{"formula": "ordered Cd₀.₅Zn₀.₂₅Hg₀.₂₅Te", "sg": "No. 8", "xc": "DFT-PBEsol", "mean Hg–neighbor distance (4 nearest neighbors) [Å]": 2.802, "mean Zn–neighbor distance (4 nearest neighbors) [Å]": 2.658}
{"formula": "ordered Cd₀.₂₅Hg₀.₅Zn₀.₂₅S₀.₅Se₀.₅", "sg": "No. 25", "xc": "DFT-r2SCAN", "mean Hg–neighbor distance (4 nearest neighbors) [Å]": 2.619}
{"formula": "Mg4ZnHg3Se2Te6", "sg": "Cm", "xc": "DFT-PBE", "mean Hg–neighbor distance (4 nearest neighbors) [Å]": 2.837, "mean Zn–neighbor distance (4 nearest neighbors) [Å]": 2.657}
{"formula": "ordered Mg₀.₅Zn₀.₂₅Hg₀.₂₅Se₀.₂₅Te₀.₇₅", "sg": "No. 6", "xc": "DFT-PBEsol", "mean Hg–neighbor distance (4 nearest neighbors) [Å]": 2.778, "mean Zn–neighbor distance (4 nearest neighbors) [Å]": 2.616}